First-principles data

Calculations on the (11-20) surface of SnNiMn [P63/mmc] (6.5 Å film) with r2SCAN meta-GGA yield a magnetic moment of 1.43 Bohr magnetons per atom. With HSE06 hybrid DFT, we obtain for a Ga-on-Si substitution (GaSi) in Lu2GeSiO7 [Cm] (1 in 4) a unit-cell parameter a of 6.784 Å, a lattice parameter b of 9.040 Å, a c-axis lattice parameter of 4.906 Å, a mean dopant-site bond length (CN = 4) of 1.828 Å and a relative variation of the volume per atom of 1.589 %. With vdW-DF3-opt2, we obtain for a neutral H interstitial in YC [C2/m] (24-atom cell, C-rich) (remark: doubtful: it includes the strain energy of another functional's geometry) a ΔEf of -1.18 eV. Calculations on a neutral B interstitial (B_i) in InB3N4 [P3m1] (32-atom cell, from the pure elements) with r2SCAN meta-GGA yield a ΔEf of 0.58 eV. Calculations on the (010) surface of CoNbHfSi2 [C2/m] (3.8 Å film) with r2SCAN+rVV10 yield a work function φ of 4.52 eV. Calculations on a neutral H interstitial in LaFeAl11 [P-1] (26-atom cell, from the pure elements) with HSE06 hybrid DFT (remark: doubtful: it includes the strain energy of another functional's geometry) yield a ΔEf of 0.27 eV. Calculations on the (010) surface of GaZnAgS3 [Cm] (7.6 Å film) with DFT-LDA yield a conduction band minimum below the vacuum level of 4.26 eV. With HSE06 hybrid DFT, we obtain for ordered Hf0.5Zr1.5N [Cmmm] a D(E) averaged from about 0.4 eV below to about 0.4 eV above EF of 0.346 states/eV per atom. Calculations on anti-post-perovskite V3PN with HSE06 hybrid DFT yield a calculated energy gap of 0.00 eV. As measured, it has a band gap of 0 eV (filled Re3B type, a metal, no gap). With DFT (PBEsol), we obtain for Zr substituting for Gd in hexagonal Gd2O3 [P-3m1] (1 in 12) a net spin magnetization integrated over the cell of 76 μB and a largest local spin magnetic moment μ_spin of 6.800 μB. Calculations on HfZrAsP [R3m] with r2SCAN+rVV10 yield a D(E) averaged from about 0.2 eV below to about 0.2 eV above EF of 0.137 states/eV per atom. With HSE06 hybrid DFT, we obtain for ordered YTa0.5Nb0.5N2O [Pm] a vt (polycrystal) of 3.243 km s⁻¹ and a Debye characteristic temperature from elastic data of 460.8 K. Calculations on a neutral Se vacancy (VSe) (next to 2 Sn and 1 Ti) in a sheet of SnTiS3Se (36-atom cell) with HSE06 hybrid DFT (remark: doubtful) yield a conduction band minimum below the vacuum level of 5.18 eV. Calculations on a Zn-on-Mg substitution (ZnMg) in MgRb3H5 [I4/mcm] (1 in 4) with MN15 yield a calculated largest eigenvalue gap in the neighborhood of the Fermi level of 5.300 eV and a calculated energy separation between the highest filled and lowest empty states of 5.300 eV. With r2SCAN+SOC, we obtain for AlPtRhHf [I-4m2] a D(E) averaged from about 0.4 eV below to about 0.4 eV above EF of 0.272 states/eV per atom. Calculations on a neutral Th interstitial (Th_i) in thorium disulphide [Fm-3m] (48-atom cell) with DFT-LDA yield a calculated largest eigenvalue gap in the neighborhood of the Fermi level of 1.241 eV and a calculated energy separation between the highest filled and lowest empty states of 0.702 eV.